Calculated properties

GdYF6 [P2_1/m, no. 11] (ion: F, by: vacancy) was studied in the learned potential PET-OMat (on structures that it relaxed and DFT didn't), where its activation energy for F vacancy hopping (machine-learned force field) equals 0.12 eV and its Em(V_F) for 3D percolation (MLIP) equals 0.25 eV.